compound	space group	functional	remark	harmonic mean of the directional hole effective masses [m₀]
HfGe2SiO8	C222	DFT (PBE)	doubtful	2.157